Calculated properties

Task: estimate the r2SCAN result for a neutral O vacancy (site 3 of 4) in Y2TaNbO8 (P2) (24-atom cell, from the pure elements) (remark: doubtful: it includes the strain energy of another functional's geometry).
Answer: formation energy 6.9 eV

Q: What does PBE give for the neutral Si vacancy (site 5 of 5) in monoclinic SiC (Cm, #8) (30-atom cell, Si-rich)?
A: The formation energy is 1.4 eV.

Task: estimate the r2SCAN result for a neutral C interstitial in Zr2CSn MAX phase (P63/mmc) (32-atom cell, from the pure elements).
Answer: formation energy 2.2 eV

Task: estimate the r2SCAN result for the neutral Mo vacancy (next to 2 S and 4 Se) in orthorhombic Mo₂SSe₃ (Imm2, #44) (24-atom cell, from the pure elements) (remark: doubtful: it includes the strain energy of another functional's geometry).
Answer: formation energy 6.0 eV

Task: estimate the SevenNet-l3i5 (machine-learned potential) result for the neutral Cu vacancy in hexagonal CuSrSb (P6₃/mmc, #194) (24-atom cell, from the pure elements).
Answer: formation energy 0.1 eV

Task: estimate the MACE-MPA-0 (machine-learned potential) result for a neutral Si vacancy (next to 3 Pd, 2 Si and 4 Ti) in TiPdSi2 (Pmc21) (32-atom cell, from the pure elements).
Answer: formation energy 0.6 eV

Task: estimate the PBEsol result for a neutral N interstitial in Hf2ZrCN2 (P3m1) (24-atom cell, from the pure elements) (remark: doubtful).
Answer: formation energy 2.3 eV

Task: estimate the PBEsol result for a neutral N vacancy (next to 2 In and 4 Sc) in Sc2In2AlN5 (C2/m) (30-atom cell, from the pure elements).
Answer: formation energy 2.5 eV

Task: estimate the r2SCAN result for a neutral Al vacancy (site 1 of 3) in TiAl2 (Cmmm) (36-atom cell, Ti-rich).
Answer: formation energy 1.4 eV

Q: What does PET-OMat-S (machine-learned potential) give for a neutral Ni-on-Co antisite in CoNiCu (P3m1) (27-atom cell, from the pure elements)?
A: The formation energy is -0.1 eV.

Task: estimate the PET-OMat-S (machine-learned potential) result for a neutral Mn vacancy in MnS (R-3m) (28-atom cell, S-rich).
Answer: formation energy -1.1 eV

Q: What does LDA give for the neutral O vacancy (next to 2 Zr) in tetragonal NbZrO₄ (P4̄m2, #115) (24-atom cell, from the pure elements) (remark: doubtful: it includes the strain energy of another functional's geometry)?
A: The formation energy is 5.9 eV.

Task: estimate the WC result for a neutral V-on-Hf antisite in C15 HfV2 (Fd-3m) (24-atom cell, V-rich) (remark: doubtful: it includes the strain energy of another functional's geometry).
Answer: formation energy 0.7 eV

Q: What does MACE-MPA-0+D3(BJ) (machine-learned potential) give for the neutral Si vacancy in spinel Mg₂SiO₄ (56-atom cell, from the pure elements)?
A: The formation energy is 15.8 eV.

Task: estimate the LDA result for the neutral Ge vacancy (4-fold site) in monoclinic Ge₄N₄OS (Cm, #8) (30-atom cell, from the pure elements).
Answer: formation energy 10.6 eV

Task: estimate the PBEsol result for neutral interstitial O in trigonal Y₃LaO₆ (P3m1, #156) (30-atom cell, from the pure elements).
Answer: formation energy 0.5 eV

Task: estimate the revPBE result for a neutral O vacancy (site 2 of 9) in rhombohedral Ca3SiO5 (R3m) (27-atom cell, from the pure elements) (remark: doubtful: it includes the strain energy of another functional's geometry).
Answer: formation energy 5.4 eV

Q: What does PBE give for the neutral C vacancy in tetragonal ZnCdC₄N₄S₄ (I4̄, #82) (28-atom cell, from the pure elements) (remark: doubtful: it includes the strain energy of another functional's geometry)?
A: The formation energy is 1.9 eV.

Q: What does SevenNet-l3i5 (machine-learned potential) give for the neutral O vacancy (next to 1 Sn and 1 Zr) in tetragonal SnZrBa₂O₆ (P4/mmm, #123) (30-atom cell, from the pure elements)?
A: The formation energy is 4.2 eV.

Task: estimate the SevenNet-0 (machine-learned potential) result for neutral antisite Bi on the Te sublattice (site 3 of 6) in monoclinic Bi₅SbTe₉ (Cm, #8) (30-atom cell, from the pure elements) (remark: doubtful: it includes the strain energy of another functional's geometry).
Answer: formation energy 0.6 eV

Task: estimate the LDA result for neutral antisite Li on the Ga sublattice in cubic GaMg₂Li (Fm3̄m, #225) (32-atom cell, from the pure elements).
Answer: formation energy 0.6 eV

Task: estimate the r2SCAN result for a neutral Cu interstitial in GaB2As3 (P3m1) (24-atom cell, from the pure elements) (remark: doubtful: it includes the strain energy of another functional's geometry).
Answer: formation energy 3.1 eV

Q: What does optB88-vdW give for neutral interstitial H in trigonal W₂Ta₂Se₅Te₃ (P3m1, #156) (36-atom cell, from the pure elements) (remark: doubtful: it includes the strain energy of another functional's geometry)?
A: The formation energy is -0.9 eV.

Q: What does PW91 give for a neutral Ni-on-Te antisite in 1T-NiTe2 (P-3m1) (27-atom cell, Ni-rich) (remark: doubtful: it includes the strain energy of another functional's geometry)?
A: The formation energy is 1.7 eV.